First-principles data

At the r²SCAN level, Al2YGe in P4/mmm, #123 shows a formation energy of -0.41 eV/atom.
According to r²SCAN, Sr2Br3 in P6_3mc, #186 has a formation energy of -2.15 eV/atom.